PBEsol run on tetragonal MoFeAl (space group I4mm) finished: energy of formation = -0.23 eV per atom